Calculated properties

Within LDA, tetragonal W5Ta4 (No. 139) is found to have an average DOS within approximately ±0.4 eV of the Fermi level of 0.652 states/eV per atom.
Within HSE, Bi substituting for Ge (site 3 of 6) in monoclinic Ge6Si3C (No. 8) (1/18 substitution) is found to have an average DOS within approximately ±0.4 eV of the Fermi level of 0.153 states/eV per atom.
As substituting for Se (site 1 of 5) in monoclinic W2Nb2S3Se5 (No. 6) (1/10 substitution) was studied in SCAN+rVV10, where its average DOS within approximately ±0.4 eV of the Fermi level equals 0.427 states/eV per atom.
Within r2SCAN+SOC, neutral Ge on the Al site in tetragonal Al4FeY2Ge2 (No. 139) (calculated in a cell of 36 atoms) is found to have an average DOS within approximately ±0.4 eV of the Fermi level of 0.333 states/eV per atom.
Within HSE, tetragonal Co2WNb2Ti (No. 107) is found to have an average DOS within approximately ±0.4 eV of the Fermi level of 0.707 states/eV per atom.
Mo substituting for Pt in Cr3Si-type PtTi3 (1/8 substitution) was studied in r²SCAN, where its average DOS within approximately ±0.4 eV of the Fermi level equals 1.210 states/eV per atom.
Within MS1, tetragonal Al6VTa (No. 123) is found to have an average DOS within approximately ±0.4 eV of the Fermi level of 0.195 states/eV per atom.
trigonal W3NbSe6Te2 (No. 156) was studied in HSE12s, where its average DOS within approximately ±0.4 eV of the Fermi level equals 0.208 states/eV per atom.
Within HSE06+D3(BJ), orthorhombic MoW2NbS8 (No. 25) is found to have an average DOS within approximately ±0.4 eV of the Fermi level of 0.201 states/eV per atom.
Within OFR2, rhombohedral Y2TeS (No. 160) (remark: doubtful: the average over energy may be far from the value at the Fermi level itself, and can even change the other way) is found to have an average DOS within approximately ±0.4 eV of the Fermi level of 0.321 states/eV per atom.
Neutral Al on the Ti site (next to 4 Al, 6 Nb and 4 Ti) in rhombohedral Al2Nb2Ti3 (No. 166) (calculated in a cell of 28 atoms) was studied in HSE, where its average DOS within approximately ±0.4 eV of the Fermi level equals 0.699 states/eV per atom.
Pt substituting for Ag in orthorhombic Zn8Ag2Ir (No. 71) (1/8 substitution) was studied in mBEEF, where its average DOS within approximately ±0.4 eV of the Fermi level equals 0.254 states/eV per atom.
Within MS0, a neutral Ru vacancy (11-fold site) in YRu6P4 (P-6m2) (33-atom cell) is found to have an average DOS within approximately ±0.4 eV of the Fermi level of 0.454 states/eV per atom.
Within GGA-PBEsol, Mg substituting for Sn in A15 SnTa3 (1/8 substitution) is found to have an average DOS within approximately ±0.4 eV of the Fermi level of 1.058 states/eV per atom.
Within LAK, Ti3Pd3SiGe2 (P-62m) is found to have an average DOS within approximately ±0.4 eV of the Fermi level of 0.555 states/eV per atom.
Nb substituting for Zr in ZrTiMo2C4 (P-1) (1 in 4) was studied in optB88-vdW, where its average DOS within approximately ±0.4 eV of the Fermi level equals 0.334 states/eV per atom.
Within LDA, neutral Zr on the Zn site in tetragonal ZnCo2Zr (No. 123) (calculated in a cell of 32 atoms) is found to have an average DOS within approximately ±0.4 eV of the Fermi level of 0.424 states/eV per atom.
rhombohedral AlGaBa2 (No. 160) was studied in HISS, where its average DOS within approximately ±0.4 eV of the Fermi level equals 0.589 states/eV per atom.
tetragonal IrHf4As (No. 124) was studied in HSE, where its average DOS within approximately ±0.4 eV of the Fermi level equals 0.632 states/eV per atom.
A neutral vacancy on the Y sublattice in rhombohedral Sc3Y3MgSe8 (No. 166) (calculated in a cell of 30 atoms) was studied in HSEsol, where its average DOS within approximately ±0.4 eV of the Fermi level equals 0.227 states/eV per atom.
In substituting for Ni in tetragonal spinel Cr2NiO4 (1/4 substitution) was studied in r²SCAN, where its average DOS within approximately ±0.4 eV of the Fermi level equals 0.192 states/eV per atom, its spin polarisation near the Fermi level equals -99.38 %, its total spin moment per cell equals 29 Bohr magnetons and its maximum local spin moment equals 2.604 Bohr magnetons.
Ga substituting for Ge (9-fold site) in hexagonal Ni6ScGe4 (No. 187) (1/12 substitution) was studied in GGA-PBEsol, where its average DOS within approximately ±0.4 eV of the Fermi level equals 0.505 states/eV per atom.
Within GGA-PBEsol, Si substituting for Ga (12-fold site) in tetragonal Ga5IrU (No. 123) (1/20 substitution) is found to have an average DOS within approximately ±0.4 eV of the Fermi level of 0.828 states/eV per atom.
Within r2SCAN+SOC, a neutral Y-on-Sr antisite in SrMg2Y (P4/mmm) (32-atom cell) is found to have an average DOS within approximately ±0.4 eV of the Fermi level of 0.899 states/eV per atom.